Simulation summary

Calculations on NaN3 (P3121) with PBE0 yield a net magnetic moment μ of 0.0 μ_B/atom. Calculations on Tl2PuBr6 (P-31m) with r2SCAN+rVV10 yield a formation energy of -1.3 eV atom⁻¹.